Simulation summary

[PET-MAD-S 1.6 (machine-learned potential)] Mg₃BeS₄ (space group No. 166): formation energy = -1.40 eV per atom
[MS-B86bl] Cu4ZrS4 (space group I-42m) (remark: doubtful: it includes the strain energy of another functional's geometry): formation energy = -0.50 eV per atom